Calculated properties

[LDA] Au5 Ta1, (10-10) thin film, approximately 13 Å in thickness, {11-20}-oriented in the parent hexagonal frame, mercury in place of the outermost gold: DOS near EF (about ±0.2 eV) = 0.552 states/eV per atom
[PBEsol] Ga4 In1 P5 in I-4m2, (100) face, film thickness 7.8 Å: E_vac − E_CBM = 4.20 eV
[PBEsol] Cu1 K2 Nb1 Se4 in Fddd: volume = 28.1 Å3/atom
[PBEsol] UGeTe in I4/mmm, neutral Te vacancy, 30-atom cell: average outward breathing displacement of the defect's nearest neighbours = -0.012 Å, max. displacement of host atoms = 0.136 Å
[evGW0@PBEsol] MgCd2SSe2 in Cmc21, Te substituting for Se, 1 in 12: calculated maximum bandgap in the neighbourhood of the Fermi energy = 2.234 eV, calculated HOMO-LUMO energy gap ΔEHL = 2.234 eV
[HSE06] Al1 Co1 Rh2, (11-20) thin film, thickness ~8 Å, Pt replacing the outermost Al atoms: DOS near EF (about ±0.2 eV) = 0.351 states/eV per atom, spin polarisation near the Fermi level = -16.27 %, largest atomic spin magnetic moment = 2.209 Bohr magnetons
[HSE06] Cu1 In1 Y1 in P31m, Cu-site Fe (Fe_Cu) (next to 3 In and 6 Y), 1 of 9 replaced: ΔE_sub = 0.87 eV
[HSE06] CrNiP in Pnma, (010) surface, 5.2 Å film (remark: not the ground state): calculated Eg = 0.00 eV
[SevenNet-l3i5 (machine-learned potential)] Nb1 Ni2 Si2 Ta1 in Pmn21: ΔHf = -0.73 eV atom⁻¹
[HSE06] Cs2TlTiCl6 in R-3, Se substituting for Cl, 1 in 18 (remark: doubtful): calculated maximum bandgap in the neighbourhood of the Fermi energy = 2.434 eV
[optB88-vdW] Hg1 P1 Pd5 in P4/mmm, neutral Hg vacancy defect (Vac_Hg), supercell size: 28 atoms: DOS near EF (about ±0.4 eV) = 0.537 states/eV per atom
[r2SCAN] Ti3FeIr2 in P4/mmm: a = 2.938 Å, length of lattice vector c = 9.853 Å
[PBEsol] KCaBrI2 in P21/m, (010) surface, 6.9 Å film: E_vac − E_CBM = 2.52 eV
[PBEsol] In5N2PAs2 in Imm2: ΔHf = 0.01 eV atom⁻¹
[r2SCAN] Au1 In1 Sc1 in P-62m: DOS near EF (about ±0.2 eV) = 0.261 states/eV per atom
[r2SCAN] Ba1 Rh2 Zn1 in R3m, (11-20) face, film thickness 4.4 Å: avg. NN distance rNN = 2.592 Å, z_max − z_min of the slab's atomic positions = 2.543 Å, closest atom–atom distance = 2.379 Å
[r2SCAN+rVV10] Hf2 S4 Se2 Zr1 in P3m1, Se-site Br (Br_Se) (next to 3 Hf), 1 of 8 replaced (remark: doubtful: it includes the strain energy of another functional's geometry): ΔE_sub = -0.07 eV
[PBEsol] Nb3 V5 in Cmmm, (100) face, film thickness 7.8 Å: DOS near EF (about ±0.2 eV) = 1.124 states/eV per atom
[HSE06] KNaC2 in Pnma: calculated minimum direct band gap = 5.552 eV, hole eff. mass (directional harmonic avg.) = 1.976 m₀
[HSE06] Hf1 S2 Se2 Zr1, 2D form: ionisation energy = 6.46 eV
[r2SCAN+D3(BJ)] S8 Sn2 Ta1 Zr1 in P2/m, neutral interstitial Sn (Sn_i), supercell size: 24 atoms: max. displacement of host atoms = 2.964 Å
[PET-MAD-S 1.6 (machine-learned potential)] Br4 Cs1 I2 K1 Ta1 in I-4m2: ω_max(Γ) of the simulation cell = 205.3 cm-1
[r2SCAN] Bi2 Co1 Hf4 in C2/c, Co-site Ru (Ru_Co), 1 of 4 replaced: a = 12.19 Å, cell parameter along the b axis = 11.02 Å, length of lattice vector c = 5.209 Å, mean dopant–neighbour distance over the 10 closest atoms = 2.702 Å, relative variation of the volume per atom = 1.137 %
[vdW-DF3-opt1] P2 Se4 Zr5 in C2/m, neutral interstitial P (P_i), 33-atom host supercell, chemical potentials taken from the elemental phases (remark: doubtful: it includes the strain energy of another functional's geometry): E_f = 1.34 eV
[r2SCAN] P1 Pt5 Ti1 in P4/mmm, Ti-site Zr (Zr_Ti), 1 of 4 replaced: DOS near EF (about ±0.4 eV) = 0.536 states/eV per atom
[MACE-MPA-0 (machine-learned potential)] As2 Cu1 Nb6 in P-62m: ω_max(Γ) of the simulation cell = 212.0 cm-1
[PBEsol] Al1 K1 O6 Ti2 in C2/c, (110) face, film thickness 13.5 Å: E_vac − E_CBM = 2.22 eV
[r2SCAN] Al1 As8 B1 Ga6 in Pm, neutral H in an interstitial position (H_i), supercell size: 32 atoms (remark: doubtful): net spin magnetization integrated over the cell = 0.333 Bohr magnetons, largest atomic spin magnetic moment = 0.083 Bohr magnetons
[BEEF-vdW] Ir1 Rh1 Ti2 in Cmcm, (001) face, film thickness 6.4 Å (remark: doubtful: it includes the strain energy of another functional's geometry): E_surf = 2.15 J/m^2
[HSE06] Hf3 O12 Pb4 Ti1 in Pm, Pb-site Sn (Sn_Pb) (site 3 of 3), 1 of 8 replaced: calculated maximum bandgap in the neighbourhood of the Fermi energy = 3.433 eV, calculated HOMO-LUMO energy gap ΔEHL = 3.433 eV
[r2SCAN+rVV10] chalcopyrite AgInS2 in I-42d, Se substituting for Ag, 1 in 8: net spin magnetization integrated over the cell = 1 Bohr magnetons, largest atomic spin magnetic moment = 0.410 Bohr magnetons
[r2SCAN] Cd4 Se1 Te6 Zn3 in R3m, Te-site Sb (Sb_Te) (site 3 of 6), 1 of 18 replaced (remark: doubtful: the moment doesn't fit the electron count, so bands are partly filled on this k-mesh): net spin magnetization integrated over the cell = 0.556 Bohr magnetons, largest atomic spin magnetic moment = 0.110 Bohr magnetons